crystal, space group, case, functional, remark, result
amorphous In-Ga-Zn oxide (In:Ga:Zn = 1:3:2), -, "O atom (bonded to 2 Ga and 1 Zn at 1.81 to 2.04 Å), defect-free, quenched sample 5", r2SCAN with semicore states, such values missed their lab check; a learned potential made the glass, ¹⁷O quadrupole coupling C_Q (eQV_zz/h) -4.89 MHz
amorphous InGaZnO4 of low density (4.75 g/cm³), -, "Zn atom (neighbours O at 2.01, 2.04, 2.10 and 2.10 Å; H at 1.84 and 2.00 Å; nearest metal In at 2.97 Å; 1.84 Å from the defect) at an O vacancy holding two H (charge 0; as two H on metals; the missing O was bonded to 2 In, 1 Ga and 1 Zn; nearest metals Zn at 2.0 Å, Ga at 2.4 Å, In at 2.5 Å, In at 2.5 Å and Ga at 3.3 Å)", r2SCAN ΔSCF, not checked against measurements; a learned potential made the glass, Zn 2p core-level binding energy shift relative to the Zn average in the defect-free film -0.17 eV
the gas-phase dissociative electron attachment e⁻ + TeH(NEtMe) → TeH + NEtMe⁻, -, -, r2SCAN-D4//ωB97X-D3(BJ), not checked against measurements, "Eth (thermochemical, 0 K) 0.92 eV"
single Ni atom on free-standing monolayer 1H-MoSe₂ with a single Mo vacancy, -, "adatom at its adsorption site, supercell with 80 sheet atoms", r2SCAN+rVV10, -, "HOMO energy referenced to vacuum at the atom-bearing face -5.25 eV; bottom empty electronic level, measured from the vacuum level on the side where the atom sits -4.68 eV"
surface reaction Al(CH₃CH(CH₂)CH₃)I(ads) → AlI(ads) + CH₃CH(CH₂)CH₃(ads) on aluminum-terminated Al₃Ta(110), -, -, harmonic transition-state theory on r2SCAN+rVV10//rev-vdW-DF2, the same calculation in rev-vdW-DF2 missed its lab check on barriers; the surface itself rearranges, log10 of the backward rate constant in site⁻¹ s⁻¹ at 300 °C and unit coverages 12.9
SiC, No. 216, "30° Shockley partial dislocation, Burgers vector 1/6⟨112⟩, line along ⟨110⟩, glide plane (111), core structure: shuffle set, without the glide set's core column, dipole array with cores 14 Å apart", r²SCAN, "not checked against measurements; the cell has little or no gap, so it may not be converged", "shortest Si-C bond length at the C core 1.80 Å; max. Si-C bond length, C core 1.96 Å"
wurtzite GaN co-doped with Mg (16.7% of cation sites) and Zr (16.7% of cation sites), -, "σ = 0, Ga₃₂Mg₈Zr₈N₄₈ SQS (one configuration), lowest path found for P reversal of 48 f.u., no constraint on the path", HSE06 on r2SCAN+rVV10 geometries, -, calculated energy gap (at the transition state) 2.64 eV
amorphous SiO2 with one OH group to six Si (modelled as Si36O75H6), -, "reaction Si-OH + HF → Si-F + H2O of one molecule with one Si-OH bond, at one 1.62 Å bond picked for a low transition state, with the attacked Si bonded to 4 O, and the leaving O to 1 H and 1 Si at an angle of 118° to the bond, in the product", r2SCAN+rVV10, the glass is a bond-switching model, interatomic distance from the attacked Si center to the F of the reacting molecule 1.59 Å
bare (110) face of RuAl, -, "surface Ru atom (bonded to 6 Al and 4 Ru, and to 3 C and Ru of the adsorbate; 0.4 Å above the adsorbate-free surface's top heavy atom) beside reacted (benzene)(1,3-cyclohexadiene)ruthenium (split into C12H13Ru (on Al and Ru) and H (on Ru)), at a coverage of 1.00/nm²", PBEsol ΔSCF on r2SCAN+rVV10 geometries, "its lab check passed, but had no case like this; its calibration, in a metal, may not carry over; other products may be lower", Ru 3d5/2 core-level binding energy relative to EF (calibrated against one experimental peak) 279.34 eV
polar orthorhombic (Pca21) ZrO₂ with Ca on 3.12% of the cation sites and compensating vacancies on 1.56% of the O sites, -, "(111) film, -1% biaxial strain, Zr₃₁CaO₆₃ SQS cell, homogeneous polarization switching via the tetragonal phase", r²SCAN, not checked against measurements, "ferroelectric switching barrier 33.9 meV per formula unit; ΔE(reversed − initial), same dopant site occupancy 16.4 meV per formula unit; spontaneous polarization Ps (half the switched charge along c) 48.7 μC cm⁻²"
CHCHC adsorbed on Sc/Si-terminated ScSi(010) (axes c < a < b), -, -, rev-vdW-DF2, -, "d_min(C–Si), adsorbate C to surface Si 1.92 Å; d_min(C–Sc), adsorbate C to surface Sc 2.30 Å; longest carbon-carbon bond length in the adsorbate 1.44 Å; length of the longest C-H bond within the adsorbed species 1.11 Å"
an O vacancy near the interface of amorphous HfO2 on amorphous InGaZnO4, -, "0.1 Å into the amorphous InGaZnO4 from interface 2, total charge +1, reaction: H in the O vacancy → the vacancy + H on a nearby anion", HSE, one path at one site in one model; the products have a lower arrangement; not checked against measurements, energy of the transition state relative to the final state 0.40 eV; reaction energy ΔEr (EFS − EIS) 0.88 eV
"H-covered pseudomorphic Si₀.₅Ge₀.₅(001)-2×1 with the in-plane lattice of Si, film strain −2.0%", -, "reaction H* + H* → H2(g) (recombinative desorption) at neighbouring atoms of two dimers in one row (Ge-H and Ge-H), 2.36 nm² surface cell", r2SCAN+rVV10, this method missed its lab check on barriers; no saddle was found; one random arrangement of the alloy, activation energy 1.75 eV
the reaction CH2C(O)CHC(CH)O* + O* → CH2C(O)CHC(C)O* + OH* on Rh(211), -, -, r2SCAN+rVV10//rev-vdW-DF2, not checked against measurements; the slab's lower magnetic state isn't used, reaction energy at infinite separation of the adsorbed species -0.42 eV
bare (100) face of TiN, -, "reaction [C4H7O]* + RuCp2 → C5H5* + [C4H7O]Ru(C5H5)* (RuCp2 = bis(cyclopentadienyl)ruthenium) at a full inhibitor layer of butanal (bound by butanal → C4H7O* + ½ H2; 5.6 per nm²), less one molecule per cell,, surface cell area 1.78 nm², p = 10 Pa", transition-state theory on r2SCAN+rVV10, "not checked against measurements; from a constrained structure, not a true saddle; the constraint may raise the top; the product can fall back, so it assumes a further step that takes 1 s; with estimated vibrations", "log10 of the net rate per site in s⁻¹ at 150 °C, ignoring competing reactions -33.4; log10 of the net rate per site in s⁻¹ at 250 °C, ignoring competing reactions -27.0; log10 of the net rate per site in s⁻¹ at 350 °C, ignoring competing reactions -23.9"
the gas-phase dissociation MoF2Cl4⁺ → MoFCl4 + F⁺, -, -, ωB97M-V//ωB97X-D3(BJ), not checked against measurements, energy change on dissociation at 0 K 9.81 eV